At the r²SCAN-D4/SMD//B3LYP-D4 level, the aqueous oxidation of the Si-H bond of Si(CH3)3-H (a cluster model of hydrogen-rich SiC or SiCO) by peracetic acid (etchant conc. 1 M, single-step oxidation, 3 added explicit H₂O) (remark: this method missed its lab check; B3LYP-D4 and ωB97M-V disagree, so the saddle may be misplaced) shows a Gibbs energy barrier at 25 °C (largest rise from the reactants or any minimum reached first) of 66.8 kJ/mol and a log10 of the Eyring rate per bond in s⁻¹ (25 °C, 1 mol/L of etchant) of 1.1.
According to r²SCAN-D4/SMD//B3LYP-D4, aqueous-phase Si–N bond cleavage by H2O in the silicon nitride model cluster SiF₃-NHSiH₃ (extra explicit H2O: 2, medium: pure water, mechanism: associative) (remark: this method missed its lab check; ωB97M-V's Si-N barriers are far below those from measured etch rates) has a Gibbs energy barrier at 25 °C (largest rise from the reactants or any minimum reached first) of 37.6 kJ/mol and a log10 of the Eyring rate per bond in s⁻¹ (25 °C, in pure water) of 6.2.
According to LC-ωPBE-D3(BJ)/SMD//B3LYP-D4, the oxidation of the Si–Ge bond in the SiGe cluster model SiH₂(GeH₃)-GeH₃ by H₂O₂ in aqueous solution (no supplementary explicit waters, 1 mol·L⁻¹ etchant, one-step oxidation pathway) (remark: this method missed its lab check; ωB97M-V's barriers for Ge and SiGe are far above those from measured etch rates) has a Gibbs energy barrier at 25 °C (largest rise from the reactants or any minimum reached first) of 179.6 kJ/mol and a log10 of the Eyring rate per bond in s⁻¹ (25 °C, 1 mol/L of etchant) of -18.7.
According to PBE0-D3(BJ)/SMD//B3LYP-D4, the cleavage of the Si–O bond by HF in water for the Si(OH)₂F-OSi(OH)₃ cluster model of SiO₂ (6 extra explicit H2O, [etchant] = 1 M, associative pathway) (remark: this method missed its lab check) has a Gibbs energy barrier at 25 °C (largest rise from the reactants or any minimum reached first) of 35.2 kJ/mol and a log10 of the Eyring rate per bond in s⁻¹ (25 °C, 1 mol/L of etchant) of 6.6.
According to r²SCAN-D4/SMD//B3LYP-D4, the oxidation of the Ge–Si bond in the SiGe cluster model Ge(SiH₃)₂(OH)-SiH₃ by H₂O₂ in aqueous solution (3 further explicit waters, etchant at 1 mol/L, a second alternative to the lowest path found, multistep oxidation) (remark: this method missed its lab check; ωB97M-V's barriers for Ge and SiGe are far above those from measured etch rates) has a Gibbs energy barrier at 25 °C (largest rise from the reactants or any minimum reached first) of 66.9 kJ/mol.
At the PBE0-D3(BJ)/SMD//B3LYP-D4 level, Si–N bond rupture upon HF attack on the silicon nitride model compound SiF₃-N(SiH₃)₂ in aqueous media (4 extra explicit H2O, [etchant] = 1 M, associative pathway) (remark: this method missed its lab check; rough, as its top isn't a saddle; ωB97M-V's Si-N barriers are far below those from measured etch rates) shows a Gibbs energy barrier at 25 °C (largest rise from the reactants or any minimum reached first) of 37.1 kJ/mol and a log10 of the Eyring rate per bond in s⁻¹ (25 °C, 1 mol/L of etchant) of 6.3.
According to ωB97M-V/C-PCM//B3LYP-D4, the aqueous oxidation of the Si-Si bond of Si(OH)-Si at a corner of a ten-atom cage cut from silicon and capped with H, as on a (111) face (a cluster model of silicon) by peracetic acid with HF (3 further explicit waters, etchant at 1 mol/L, its parts already together, multistep oxidation) (remark: this method missed its lab check) has a Gibbs energy barrier at 25 °C (largest rise from the reactants or any minimum reached first) of 93.1 kJ/mol and a log10 of the Eyring rate per bond in s⁻¹ (25 °C, 1 mol/L of preassociated etchant) of -3.5.
At the ωB97M-V/C-PCM//B3LYP-D4 level, the reaction of the F⁻ ion with SiH(SiH₃)₂-H (a cluster model of Si) in water that breaks the Si-H bond (6 extra explicit H2O, [etchant] = 1 M, associative pathway) (remark: this method missed its lab check) shows a Gibbs energy barrier at 25 °C (largest rise from the reactants or any minimum reached first) of 108.5 kJ/mol and a log10 of the Eyring rate per bond in s⁻¹ (25 °C, 1 mol/L of etchant) of -6.2.
According to ωB97M-V/C-PCM//B3LYP-D4, Si–N bond rupture upon HF attack on the silicon nitride model compound SiF₃-NHSiH₃ in aqueous media (6 extra explicit H2O, [etchant] = 1 M, associative pathway) (remark: this method missed its lab check; ωB97M-V's Si-N barriers are far below those from measured etch rates) has a Gibbs energy barrier at 25 °C (largest rise from the reactants or any minimum reached first) of 48.9 kJ/mol and a log10 of the Eyring rate per bond in s⁻¹ (25 °C, 1 mol/L of etchant) of 4.2.
According to r²SCAN-D4/SMD//B3LYP-D4, aqueous hydrolysis of the Si–O bond in the Ga silicate model cluster Si(OH)₃-OGa(OH)₂(H₂O) with the assistance of H₃PO₄ (with 3 extra explicit water molecules and 1 M etchant, via an associative route other than the lowest route identified) (remark: this method missed its lab check; the metal has fewer neighbors than in many solids, so may react far more easily than its film; the metal may hold too few waters; forms with a further bridge, which can be much lower, were left out) has a Gibbs energy barrier at 25 °C (largest rise from the reactants or any minimum reached first) of 67.7 kJ/mol.
According to LC-ωPBE-D3(BJ)/SMD//B3LYP-D4, the aqueous cleavage of the Si-N bond of Si(OPO(OH)2)(OH)2-NHSiH3 (a cluster model of nitride in phosphoric acid) by HF with HCl (associative route in 1 M pre-associated etchant with 3 extra explicit solvent waters) (remark: this method missed its lab check; ωB97M-V's Si-N barriers are far below those from measured etch rates) has a Gibbs energy barrier at 25 °C (largest rise from the reactants or any minimum reached first) of 25.1 kJ/mol and a log10 of the Eyring rate per bond in s⁻¹ (25 °C, 1 mol/L of preassociated etchant) of 8.4.
At the ωB97M-V/C-PCM//B3LYP-D4 level, the attack of aqueous HO₂⁻ on the Si model cluster Si(SiH₃)F₂-SiH₃ that splits the Si–Si bond while preserving the anion's O–O linkage (3 extra explicit H2O, [etchant] = 1 M, associative pathway) (remark: this method missed its lab check; another of the molecules may react from a side branch more easily) shows a Gibbs energy barrier at 25 °C (largest rise from the reactants or any minimum reached first) of 64.6 kJ/mol and a log10 of the Eyring rate per bond in s⁻¹ (25 °C, 1 mol/L of etchant) of 1.5.